First-principles data

a Hf5Si3 contact to Si(111), with interfacial Al was studied in r2SCAN with HSE06 band edges (remark: this method failed its lab check), where its Ec − EF at the interface equals 0.43 eV and its EF − Ev at the interface equals 0.69 eV.
Within r2SCAN+rVV10, cubic InTe(100) on a hexagonal Zr2N2S(0001) substrate is found to have a minimum atom–atom distance between film and substrate of 2.29 Å and an interfacial dipole of -0.09 eV.
Within r2SCAN with HSE06 band edges, the interface between crystalline Os3Ti and Al2O3, with 4.5 interfacial O atoms per nm² (remark: a learned potential made the glass; doubtful) is found to have an EF − Ev at the interface of 3.787 eV.
Within r2SCAN+rVV10, La(111)/TaN(001) (rock salt type) (remark: this method failed its lab check) is found to have a Young's contact angle of 0 °.
Within r²SCAN, TiNi2Ga on AlGaAs2(110) is found to have an energy per unit interface area of 0.61 J m⁻².
Within r2SCAN+rVV10, tetragonal HfSiO4(101) on a cubic Cu(100) substrate (remark: this method missed its lab check) is found to have an out-of-plane static dielectric constant of the film of 11.5.
a Zr5Si3 contact to Si(111), with interfacial Zn was studied in r2SCAN with HSE06 band edges (remark: this method failed its lab check), where its Ec − EF at the interface equals 0.33 eV and its EF − Ev at the interface equals 0.79 eV.
substitutional In on the Si site at the TiSi(101)/Si(001) interface (1.69 × 10¹⁴ atoms per square centimeter) was studied in HSE06 (remark: an idealized interface; the same calculation in r2SCAN failed its lab check), where its n-type SBH equals 0.63 eV and its valence-band Schottky barrier equals 0.53 eV.
Within r2SCAN+rVV10, cubic PbF2(111) on a tetragonal ThOTe(001) substrate is found to have a work of separation of 0.55 J m⁻², a minimum atom–atom distance between film and substrate of 2.18 Å and an interfacial dipole of -0.74 eV.
Within r2SCAN with HSE06 band edges, an Au5Sn contact to α-Ga2O3(0001) (remark: this method failed its lab check) is found to have an Ec − EF at the interface of 1.63 eV and an EF − Ev at the interface of 3.00 eV.
the AlAs0.125P0.8125Sb0.0625/Ge heterojunction, (110) orientation, at the in-plane lattice constant of GaAs was studied in HSE06 + SOC (remark: this method failed a lab check: barrier for electrons), where its Ec(Ge) - Ec(AlAs0.125P0.8125Sb0.0625) equals 0.223 eV.
Within HSE06 + SOC, the InAsSb (Sb content 43.75%)/Zn0.5625Cd0.4375S0.0625Te0.9375 heterojunction, (110) orientation, at the in-plane lattice constant of InAs0.5625Sb0.4375 (remark: a layer has next to no gap) is found to have an Ev(InAs0.5625Sb0.4375) - Ev(Zn0.5625Cd0.4375S0.0625Te0.9375) of 0.493 eV, a calculated bandgap of InAs0.5625Sb0.4375 of 0.020 eV and a calculated bandgap of Zn0.5625Cd0.4375S0.0625Te0.9375 of 1.463 eV.
Within r2SCAN+rVV10 with HSE06 band edges, a monoclinic Cu2GeSe3(010)/orthorhombic LaInO3(100) junction is found to have an Ev(Cu2GeSe3) - Ev(LaInO3) of 2.87 eV and an Ec(Cu2GeSe3) - Ec(LaInO3) of -1.00 eV.
Within r²SCAN, As in place of Si at the interface of NiSi2(001) on Si(001) (1.69×10¹⁴ per cm²) (remark: the Fermi level reaches a band edge; an idealized interface; this method failed its lab check) is found to have a dopant-induced shift of the electron Schottky barrier of -0.26 eV.
TiN(001)/rock salt-structured VC(001) was studied in r2SCAN+rVV10, where its work of separation equals 1.49 J m⁻², its Wad (capped at 2γ_metal) equals 1.49 J m⁻², its Young's contact angle equals 100 ° and its interface distance d_int equals 2.48 Å.
Cd(0001)/rock salt-structured NaF(110) was studied in r2SCAN+rVV10, where its interface distance d_int equals 2.74 Å.
a monoclinic MgGeO3(110)/tetragonal Ga2Te5(121) junction was studied in r2SCAN+rVV10 with HSE06 band edges, where its Ev(MgGeO3) - Ev(Ga2Te5) equals -2.91 eV and its Ec(MgGeO3) - Ec(Ga2Te5) equals 0.18 eV.
Within HSE06, PtSi(001)/Si(001) interface with B substituted for Si (0.84 × 10¹⁴ atoms per square centimeter) (remark: another sort of site lies lower; an idealized interface; the same calculation in r2SCAN failed its lab check) is found to have an n-type SBH of 1.04 eV and a valence-band Schottky barrier of 0.11 eV.
a trigonal Nd2O2S(0001)/hexagonal WS2(0001) junction was studied in r2SCAN+rVV10 with HSE06 band edges (remark: 4f levels left out), where its Ev(Nd2O2S) - Ev(WS2) equals -0.08 eV and its Ec(Nd2O2S) - Ec(WS2) equals 2.30 eV.
a Pt3Sn contact to 3C-SiC(110) was studied in r²SCAN, where its energy per unit interface area equals 0.09 J m⁻².
Within r²SCAN, TiH2 on β-Ga2O3(-201) is found to have an energy per unit interface area of -2.29 J m⁻².
Within r2SCAN+rVV10, orthorhombic PtSi(101) on a hexagonal MgTe(11-20) substrate is found to have a minimum atom–atom distance between film and substrate of 2.61 Å and an interfacial dipole of 0.24 eV.
Within r2SCAN+rVV10 with HSE06 band edges, a cubic ScPd3(111)/trigonal Ge2Sb2Te5(0001) Schottky contact (remark: this method failed a lab check: a barrier's change between two metals on one substrate) is found to have an Ec − EF at the interface of -0.06 eV and an EF − Ev at the interface of 0.39 eV.
Fm-3m MgO(100) on Pnma Ca2Si(100) was studied in r2SCAN+rVV10 with HSE06 band edges, where its Ev(MgO) - Ev(Ca2Si) equals -4.34 eV and its Ec(MgO) - Ec(Ca2Si) equals 1.68 eV.